Calculated properties

* TaNb2Mo5 (space group I4/mmm), -1% biaxial strain parallel to (001): DFT-PBEsol lowest optical phonon at the zone centre (negative if imaginary) 134.8 cm⁻¹
* SnSiGe2 (space group R3m), -3% biaxial strain in the (0001) plane: SevenNet-l3i5 (machine-learned potential) volume 24.4 Å³ per atom
* Ga2Al4PNAs4 (space group Cm): DFT-PBEsol shear modulus (Hill average) 45.75 GPa, Young's modulus (Hill average) 115.9 GPa, highest zone-centre vibration of the computed cell 606.9 cm⁻¹, energy of mixing from GaAl2NAs2 and GaAl2PAs2 in the Imm2 structure 19.83 meV/atom, Poisson's ratio (Hill average) 0.267, longitudinal speed of sound in a polycrystal 5.908 km/s
* Pb6CdTe7 (space group I4/mmm): DFT-HSE06 formation energy -0.45 eV per atom
* AgAl7 (space group Cmmm): DFT-HSE06 (remark: doubtful: it includes the strain energy of another functional's geometry) formation energy 0.03 eV per atom
* Mg4Mn4Sn2SiGe (space group Imm2): SCAN (remark: doubtful: it includes the strain energy of another functional's geometry) energy of mixing from Mg4Mn4Si3Ge and Mg4Mn4Sn3Ge in the I4mm structure 18.60 meV/atom
* Co4HfZrGe4 (space group Cmmm): BEEF-vdW theoretical band gap 0.00 eV
* Li2Ba2PAs (space group P-6m2): r²SCAN+D3(BJ) theoretical smallest direct gap 1.269 eV